Simulation summary

Ge(111) with a single hydrogen atom chemisorbed on each first-layer germanium atom, etch step (*Ge)SiH(OH)2 → *GeH + Si(OH)2(g) (Si(OH)2 leaving), 1.25 nm² surface cell; r2SCAN+rVV10 (remark: its k-points omit Γ, so the gap may be too wide); calculated thin-slab bandgap (before the etch step, surface states included) 1.48 eV; calculated thin-slab band gap including surface states after the reaction step and removal of any gaseous product 1.49 eV
monoclinic hafnia (P21/c, No. 14), tungsten–carbon complex (W_Hf–C_O), charge -2, spin 1, on the O site with 4 Hf at a mean 2.20 Å, about C1 symmetry, nucleus: Hf with 7 O at 2.03 to 2.27 Å, 3.92 Å from the atom with the most spin; r2SCAN on HSE06 geometries (remark: hardly checked against measurements for such a metal; the isotropic part lacks core polarization); A_iso(¹⁷⁷Hf) 6.75 MHz; dipolar ¹⁷⁷Hf hyperfine coupling constant T (A∥ = a_iso + 2T) -0.19 MHz
Si0.5Ge0.5(100) with an Si-OH and an Ge-H end to every dimer, on alternate sides of the row, etch step (*GeH)(*Si)2Si(OH) + HCl(g) → (*GeH)(*Si)SiCl(OH) + *SiH (HCl breaking the Si-Si back bond), r(Si–O) 1.66 Å, r(Si–Si) 2.35 and 2.37 Å, r(Si–Ge) 2.47 Å in the initial state, 1.22 nm² cell; r2SCAN+rVV10 (remark: one random arrangement of the alloy); length of the Si–Cl bond formed in the reaction, in the product geometry 2.08 Å; length of the Si–H bond formed in the reaction, in the product geometry 1.49 Å
hydroxylated monoclinic ZrO2(-111) surface (4.5 bridging OH/nm²), surface O atom (bonded to H and Zr; accepting an H bond from N; 0.4 Å above the adsorbate-free surface's top heavy atom) beside intact adsorbed BuNH2, surface coverage 0.75 nm⁻²; r2SCAN on r2SCAN+rVV10 geometries (remark: a bond of the surface opens); atoms-in-molecules (AIM) charge on O in the ground state -1.30 e; net Bader charge of the core-ionized oxygen atom, core-hole charge included -0.80 e
a-In–Ga–Zn–O with cation ratio In:Ga:Zn = 1:1:4, Zn atom (bonded to 4 O at 1.89 to 2.07 Å), quenched, defect-free, sample ID 6; r²SCAN (remark: such values missed their lab check; a learned potential made the glass; the sign means little, as η is near 1); C_Q (e²qQ/h) of ⁶⁷Zn 22.4 MHz; quadrupole asymmetry parameter η 0.99
reaction SiH3CH3* → CH3* + SiH3* on Ni/Si-terminated NiSi(111) precovered with 1.9 (EtCp) per nm², surface cell area 1.54 nm²; r2SCAN+rVV10//rev-vdW-DF2 (remark: the same calculation in rev-vdW-DF2 missed its lab check on clean surfaces' barriers; the clean surface was searched harder than the layer; only an estimate, as no saddle converged; it binds differently on the clean surface; the clean surface's cell may differ in width); transition-state destabilization relative to the clean surface, both energies referenced to the gas (positive = less stable) -0.46 eV
hydroxylated (101) face of α-cristobalite SiO2 with 4.9 OH nm⁻² present as single silanols, band of the torsion of OH bonded to Si (one mode per cell) at the reacting site after the step O-SiMe3* + ZrCl4 → O-ZrCl3* + SiMe3Cl (earlier: SiMe3(NMe2) binds at O-H and loses NMe2 as HNMe2), cell area 1.6 nm²; rev-vdW-DF2 (remark: not checked against measurements; the product may have lower forms); IR band intensity per simulation cell (electric field along the surface normal) 2.8 km/mol
CH3CHOH adsorbed on Ru(0001) precovered with 9.8 CO per nm², 1.02 nm² cell; rev-vdW-DF2 (remark: this method missed its lab check on clean surfaces; includes a transfer of charge that depends on the cell, and is probably overstated; it binds differently on the clean surface); adsorption energy relative to that on the clean surface (positive = destabilized) 0.10 eV
HZO (Pc, No. 7), lanthanum–gallium complex (La_Zr–Ga_Hf), polar orthorhombic phase, Hf and Zr in alternate (001) planes, charge -2, atom: O with 1 Hf at 2.03 Å and 2 Zr at 2.11 to 2.12 Å, 2.7 Å from the defect; PBEsol ΔSCF on r2SCAN geometries (remark: such values missed their lab check); O 1s XPS chemical shift vs. the equivalent site in the defect-free crystal -0.81 eV; O 1s core-level shift with respect to the site-averaged pristine bulk value -0.59 eV
Al on S's site in free-standing monolayer 1T-HfS2; dielectric-dependent range-separated hybrid r2SCAN (remark: a shallow level, mostly set by the cell's size; depends on the cell's size; such values missed their lab check); donor level (0/+) above Ev 2.39 eV; donor ionization energy (0/+) 0.67 eV; absolute (+1/0) transition level (vacuum level = 0) -5.11 eV
aqueous-phase attack of the H2PO4⁻ ion that cleaves the Si–N bond of Si(NHSiH3)2(NH2)-NH2 (a cluster representing silicon nitride), 3 additional explicit H₂O, etchant at 1 mol L⁻¹, associative reaction path; PBE0-D3(BJ)/SMD//B3LYP-D4 (remark: this method missed its lab check); TS3 free energy vs. free reactants (Si-N bond rupture, 25 °C) -6.0 kJ mol⁻¹; ΔG of the product complex vs. separated reactants (25 °C) -59.1 kJ mol⁻¹
clean AlN(10-10), surface Al atom (bonded to 3 N, and to Ru of the adsorbate; 0.2 Å below the adsorbate-free surface's top heavy atom; one of 2 alike) beside adsorbed RuCp2 (with a ligand detached from its metal), surface coverage 1.08 nm⁻²; r2SCAN on r2SCAN+rVV10 geometries (remark: partly dissociated, with a bond stretched by over 18%); atoms-in-molecules (AIM) charge on Al in the ground state 2.37 e; net Bader charge of the core-ionized aluminum atom, core-hole charge included 2.48 e
beta-gallium(III) oxide, vacancy–nitrogen complex (V_Ga–N_O), with the Ga site 4-coordinated by O (⟨d⟩ = 1.84 Å) and the O site 3-coordinated by Ga (⟨d⟩ = 1.87 Å), net spin moment 1 μ_B at q = -1, 0 μ_B at q = -2, q = -1 metastable; HSE06 (remark: one charge is never the lowest (negative U)); configuration coordinate displacement ΔQ for the -1/-2 transition 3.58 amu^½ Å; ΔR_max between charge states -1 and -2 0.27 Å
corundum (aluminum oxide), iron interstitial, N↑ − N↓ equivalent to 2 μB at q = +4 and 1 μB at q = +3; HSE06 (remark: an unsure charge correction; such barriers missed their lab check, and real ones can be far lower); classical barrier for hole capture at charge state +3 (configuration-coordinate diagram) 0.17 eV; Marcus barrier height for hole trapping at the defect with charge +3 0.17 eV
gaseous Cr(CO)3(PF3), name: tricarbonyl(trifluorophosphine)chromium; ωB97M-V//ωB97X-D3(BJ) (remark: not checked against measurements); adiabatic electron affinity 1.82 eV
clean Cu2O(111), C atom (in CH3; bonded to 3 H, and to O of the surface; one of 2 alike) of reacted AlMe3 (split into CH3Al (on O), CH3 (on O) and CH3CuO (with CuO from the slab, with no bond to the surface)), surface coverage 0.81 nm⁻²; r2SCAN ΔSCF on r2SCAN+rVV10 geometries (remark: not checked against measurements; another termination may be more stable; the surface is metastable, as it has a lower form; includes a rearrangement of the slab; other products may be lower); initial-state C 1s CLS (ref.: C bonded to 3 H and Al in gas-phase TMA, AlMe3) 2.95 eV
hexagonal gallium(III) nitride, rhodium interstitial, charge +2, spin 1/2, about Cs symmetry, nucleus: Ga with 4 N at 1.94 Å, 4.19 Å from the atom with the most spin; PBEsol on HSE06 geometries (remark: the isotropic part lacks core polarization); ⁶⁹Ga isotropic hyperfine coupling 191 MHz; axial hyperfine coupling constant b of ⁶⁹Ga (with A∥ = a + 2b) 14.1 MHz
zinc-blende GaP (F-43m), Cd on Ga's site next to O on P's site, charge -1, spin 1/2, about C3v symmetry, nucleus: P with 4 Ga at 2.36 to 2.40 Å, 2.4 Å from the atom with the most spin, mean of 6 alike; DD-PBE0 on HSE06 geometries (remark: this charge is never the stable one; probably depends on the cell's size; the isotropic part lacks core polarization); ³¹P isotropic hyperfine interaction a_iso 55.0 MHz; b(³¹P) (A∥ = a + 2b) 4.59 MHz
wurtzite BeO (P63mc), In on Be's site, charge -1; PBEsol (partly with r2SCAN force constants) + T-matrix (remark: not checked against measurements; the defect's scattering is probably a little low; a charged defect's resonance can depend on the cell's size; from a small supercell, whose images affect the defect strongly); ν_res, lowest resonant scattering frequency of phonons, sharp or broad, from phase shifts 3.1 THz
the reaction Rh(hfac)(CO)2* → Rh(CF3C(O)CC(CF3)O)(CO)2* + H* on Rh(111) precovered with 7.6 O per nm², 1.57 nm² cell, hfac: hexafluoroacetylacetonate; r2SCAN+rVV10//rev-vdW-DF2 (remark: the same calculation in rev-vdW-DF2 missed its lab check on clean surfaces' barriers; the layer has a lower arrangement that the search missed; the barrier may be too high, as the path starts above the reactants' lowest state; the surface itself rearranges; the layer rearranges into a higher form than its reference, and a lower one may exist; the search may have missed a lower arrangement of the layer; the slab's lower magnetic state isn't used); apparent activation energy relative to the gas-phase reactant -0.12 eV; transition-state destabilization relative to the clean surface, both energies referenced to the gas (positive = less stable) 2.66 eV
hydroxylated wurtzite ZnO(10-10), with 3.0 terminal OH, 3.0 bridging OH and 3.0 H2O per nm², reaction O-H* + MoO2Cl2 → O-MoO2Cl* + HCl (first ligand exchange), 1.34 nm² supercell; transition-state theory on rev-vdW-DF2//r2SCAN+rVV10 (remark: r2SCAN+rVV10 missed its lab check on barriers; other bonds change too; the products lie above the transition state); base-10 log of the elementary-step rate constant, in s⁻¹, from the adsorbed initial state at 100 °C 7.1; base-10 log of the elementary-step rate constant, in s⁻¹, from the adsorbed initial state at 200 °C 8.5; base-10 log of the elementary-step rate constant, in s⁻¹, from the adsorbed initial state at 300 °C 9.3; base-10 log of the elementary-step rate constant, in s⁻¹, from the adsorbed initial state at 400 °C 9.9
a-InGaZnO4 (6.9 OH/nm²), band of the bend of OH bonded to Ga (the lower in wavenumber of 2 such; one mode per cell) at the reacting site before the step O-H* + Si(OEt)4 → O-Si(OEt)3* + EtOH, cell area 1.2 nm²; PBEsol (remark: not checked against measurements; one small patch, and a learned potential made the glass; rough, from few k-points); IR intensity per cell summed over both in-plane directions 71 km/mol
CH3CH2I(ad) → C2H5(ad) + I(ad) on EtCp/Ir(111) (EtCp precoverage 1.9 × 10¹⁴ cm⁻²), surface cell area 1.61 nm²; rev-vdW-DF2 (remark: not checked against measurements); ΔEr (each adsorbed species calculated separately) -1.25 eV
2H-WS2 (P63/mmc) with Sb on 2.08% of the S sites (7.7×10²⁰ cm⁻³), bulk layered crystal, periodic array of neutral dopants, at the undoped r2SCAN+rVV10 lattice, no spin-orbit coupling; r2SCAN on r2SCAN+rVV10 geometries (remark: not checked against measurements); energy of the conduction-band valley on the K→H line at 0.25 of its length relative to the CB minimum, undoped host 0.168 eV; variation with doping of Ec − E_CBM for the valley at 0.25 of the way from K to H 0.047 eV